DFT results

compound & system & method & remark & log10 of the rate constant in s⁻¹ from the adsorbed state at 100 °C & log10 of the rate constant in s⁻¹ from the adsorbed state at 200 °C & log10 of the rate constant in s⁻¹ from the adsorbed state at 300 °C & log10 of the rate constant in s⁻¹ from the adsorbed state at 400 °C \\
\hline
hydroxylated α-cristobalite SiO$_2$(101) with 4.9 single silanols per nm² & reaction O-WCl4* + H2O + H2O → O-WCl3(OH)* + HCl + H2O (co-reactant's ligand exchange; following O-H* + WCl5 → O-WCl4* + HCl; the grafted W is bonded to one O and one OH of the surface), 1.63 nm² cell & transition-state theory on HSE06-D3(BJ)//r2SCAN+rVV10 with a ωB97M-V cluster correction & r2SCAN+rVV10 missed its lab check on barriers; a higher saddle may lie on the way; a lower path may exist; the products lie above the transition state; the saddle may be that of another motion & -1.9 & 1.8 & 4.1 & 5.8 \\